Calculated properties

Ag4Al3 in R3, neutral Ag vacancy (site 2 of 2), 28-atom cell, Ag-rich | r2SCAN+rVV10 (remark: doubtful: it includes the strain energy of another functional's geometry) | defect formation energy: 0.70 eV
indium aluminum sulfide (InAlS₂) in P-1, no. 2 | AM05 | calculated band gap: 0.70 eV